Relaxed structures from a DFT study of interstitial H in amorphous In-Si oxide (In:Si = 14:1)

They can include metastable forms and reference structures, such as a clean host or a free molecule. Learned potentials proposed many of the starting structures, and made any amorphous part.

A periodic cell (HIn56O92Si4, charge -1), relaxed in HSE06:
153
Lattice="12.5791 0 0 0 12.5791 0 0 0 12.5791" pbc="T T T"
O 2.999 4.878 0.112
In 2.346 10.442 0.083
In 9.499 7.232 0.228
O 6.186 8.769 0.156
O 0.427 9.728 0.225
O 7.516 6.282 0.287
In 8.503 4.225 0.389
In 7.606 0.499 0.757
O 12.167 4.634 0.793
In 0.309 0.825 0.87
O 5.436 0.129 0.982
O 10.986 1.838 1.054
In 3.659 1.403 1.187
O 7.635 2.574 1.224
O 3.792 7.16 1.246
O 7.426 10.722 1.17
O 11.13 7.798 1.349
O 1.708 2.409 1.402
In 0.19 6.479 1.523
O 10.561 10.819 1.536
O 4.592 3.341 1.634
O 9.689 5.385 1.558
In 5.294 10.608 1.586
In 6.385 7.279 1.746
O 3.215 10.188 1.937
In 12.19 9.576 2.207
O 8.324 8.073 2.431
In 11.189 4.021 2.572
In 6.444 3.42 2.662
O 1.613 5.329 2.662
O 8.409 12.574 2.748
In 10.335 0.874 2.818
O 1.049 8.047 2.777
O 5.341 8.73 2.8
In 8.919 10.268 2.796
O 0.006 0.616 2.917
In 3.536 4.858 2.942
O 5.51 5.614 2.874
In 3.164 8.253 2.989
O 3.077 0.84 3.073
In 9.984 7.225 3.344
O 9.756 2.757 3.403
O 11.598 5.983 3.433
O 0.895 10.925 3.353
In 1.461 2.162 3.611
O 5.28 11.395 3.631
In 3.063 11.505 3.595
O 10.662 9.256 3.754
O 7.688 4.581 3.876
O 6.064 1.902 3.976
O 12.464 3.354 4.203
Si 0.106 12.012 4.335
In 6.896 0.002 4.38
In 0.869 6.399 4.383
O 3.033 3.405 4.514
O 3.026 6.694 4.547
O 11.036 12.278 4.468
O 3.341 9.716 4.649
O 7.711 10.408 4.572
In 5.711 9.542 4.699
In 6.41 5.847 4.854
O 1.228 0.441 5.092
In 8.782 3.323 5.152
O 9.697 7.526 5.527
O 5.596 7.612 5.496
In 4.957 2.442 5.646
O 0.351 8.073 5.652
O 0.057 10.854 5.687
In 11.101 9.223 5.82
O 9.981 4.959 5.859
In 1.75 9.728 5.918
O 8.327 0.174 5.977
O 5.018 4.659 5.979
O 0.517 5.39 6.205
O 5.572 0.448 6.294
O 10.219 2.305 6.279
In 11.697 3.756 6.272
In 10.448 0.309 6.39
O 7.138 3.024 6.4
In 2.268 3.945 6.44
Si 9.32 6.291 6.532
In 3.916 6.809 6.508
O 7.717 6 6.56
O 5.967 9.998 6.719
In 8.047 10.646 6.807
O 10.121 10.815 6.869
O 3.422 2.254 7.101
In 1.5 0.626 7.199
O 0.74 2.702 7.159
O 2.72 11.338 7.268
O 2.465 8.397 7.372
In 7.272 1.236 7.516
In 0.603 7.109 7.55
O 2.647 5.579 7.635
In 6.315 4.606 7.721
O 12.057 0.161 7.768
In 4.981 11.564 7.777
O 9.925 6.533 8.03
O 11.631 8.808 7.965
O 5.3 6.498 8.097
In 6.262 8.338 8.146
O 8.256 8.913 8.065
O 7.101 11.812 8.37
O 11.398 4.14 8.508
In 11.589 10.88 8.549
O 5.965 2.607 8.718
In 2.579 9.879 8.905
O 4.657 9.675 9.043
O 8.644 1.4 9.109
O 1.805 1.35 9.221
In 3.909 2.127 9.217
O 7.772 4.721 9.248
In 0.193 2.852 9.336
In 9.864 8.358 9.292
O 4.34 0.07 9.447
In 9.866 4.913 9.517
O 1.101 7.08 9.52
O 0.849 10.864 9.608
In 2.674 5.62 9.715
H 11.133 1.704 9.771
O 9.973 10.812 9.878
O 4.061 4.082 9.978
In 8.276 12.119 10.116
O 6.468 7.9 10.208
In 7.476 2.734 10.252
O 1.222 4.309 10.405
In 1.079 0.102 10.682
In 7.13 6.109 10.768
O 9.317 6.554 10.757
O 11.166 8.681 10.942
O 2.547 9.208 10.921
In 4.774 8.837 11.007
In 0.584 8.354 11.096
O 9.395 3.426 11.228
O 3.845 6.805 11.194
O 6.946 10.78 11.157
O 6.903 0.981 11.292
In 5.134 12.478 11.355
In 10.621 1.555 11.549
O 0.305 2.037 11.518
O 6.618 4.185 11.624
O 4.023 1.803 11.696
O 11.935 12.269 11.811
In 4.647 3.757 11.985
In 10.65 10.599 11.986
O 9.238 12.563 12.03
O 4.401 10.651 12.11
O 8.858 9.168 12.166
In 1.144 3.756 12.412
Si 7.402 9.814 12.356
O 1.458 6.938 12.453
Si 3.025 6.511 12.576
O 2.084 12.494 12.568
